Q: What does rMS-RPBEl give for tetragonal TaTiRu4Rh2Al4 in I4mm, No. 107 (remark: doubtful: it includes the strain energy of another functional's geometry)?
A: The ΔH_mix relative to TiRu2RhAl2 (P4mm) and TaRu2RhAl2 (P4mm) is -14.88 meV atom⁻¹.